{"compound": "Ru(0001) (clean surface)", "system": "reaction Hf(OtBu)4 → C16H35HfO4* + H* (by C-H scission; Hf(OtBu)4 = tetrakis(tert-butoxo)hafnium) at a full inhibitor layer of aniline (bound by aniline → C6H6N* + ½ H2; 1.9 per nm²), slab cell with a surface area of 1.57 nm²", "method": "r²SCAN+rVV10", "Bader charge of the reacting Ru atom at the transition state [e]": 0.10, "Bader charge of the reacting C atom at the transition state [e]": -0.18, "Bader charge of the reacting H atom at the transition state [e]": -0.07}